{"formula": "Si(100)-(2×1) slab with one OH at the same end of every dimer in a row and one H at the opposite end", "case": "Cl atom (in Cl2MoO2; bonded to Mo; accepting an H bond from O; one of 2 alike) of reacted MoO2Cl2 (inserted into a surface Si-Si bond), coverage 0.85 per nm²", "xc": "HSE06 ΔSCF on r2SCAN+rVV10 geometries", "remark": "its lab check passed, but had no case like this; other products may be lower; less sure, as electrons probably drifted into a level that the hole pulls down", "chlorine 2p3/2 ionisation energy referred to the adsorbate-free surface's vacuum level after calibration against a single measured line [eV]": 203.05}
{"formula": "bare Ir(111) slab", "case": "Cl atom (in Cl3Si; bonded to Si; one of 2 alike) of reacted Si2Cl6 (split into Cl2Si (on Ir), Cl3Si (on Ir) and Cl (on Ir)), coverage 0.98 per nm²", "xc": "RPBE ΔSCF on r2SCAN+rVV10 geometries", "remark": "its lab check passed, but had no case like this; other products may be lower", "Cl 2p3/2 core-level binding energy relative to E_F (calibrated against one experimental peak) [eV]": 198.89}
{"formula": "Si3N4(0001) (β phase, NH2: 6.0 nm⁻², NH: 6.0 nm⁻²)", "case": "Cl atom (in ClH7HfN3Si; bonded to Si; accepting an H bond from N) of the adsorbed product of the step Hf-N-H* + SiH2Cl2 → Hf-N-SiH2Cl* + HCl (earlier: HfCl4 binds at N-H and loses Cl as HCl, then NH3 replaces the grafted group's Cl with NH2, releasing HCl (three times)), coverage 0.67 per nm²", "xc": "PBEsol ΔSCF on r2SCAN+rVV10 geometries", "remark": "its lab check passed, but had no case like this; the product may have lower forms", "chlorine 2p3/2 ionisation energy referred to the adsorbate-free surface's vacuum level after calibration against a single measured line [eV]": 201.06}
{"formula": "amorphous Al2O3 surface at a coverage of 7.2 OH per nm²", "case": "Cl atom (bonded to Si; Cl-Si 2.06 Å; one of 2 alike) of intact adsorbed SiCl4, coverage 0.90 per nm²", "xc": "PBEsol ΔSCF on r2SCAN+rVV10 geometries", "remark": "its lab check passed, but had no case like this; one small patch, and a learned potential made the glass; the surface is metastable, as it has a lower form; a bond of the surface opens", "chlorine 2p3/2 ionisation energy referred to the adsorbate-free surface's vacuum level after calibration against a single measured line [eV]": 204.55}